Computed values

Formula, Symmetry, Theory, NN Pd–Pd separation [angstrom], Minimum Pd–Bi interatomic distance [angstrom]
Pd₇Bi₂, "P4₂/mnm, No. 136", r2SCAN meta-GGA, 2.78, 2.80